With DFT-PBEsol, we obtain for the P_S defect (next to 1 Hf and 2 Sn) in a sheet of HfSnS₄ (12.5% P substitution) (remark: doubtful) an ionization potential of 6.3 eV.

With DFT (r2SCAN), we obtain for Ba2Ir2SnSi [P4mm] a density of states within about 0.4 eV of the Fermi level of 0.547 states/eV per atom.

With DFT-PBEsol, we obtain for Sc₄CuSeS₂ [P2/m] a volume of 18 Å³ per atom.

Calculations on the (0001) surface of C40 CrSi2 [P6222] (10.5 Å film) with hybrid DFT (HSE06) yield an ionization potential of 4.2 eV.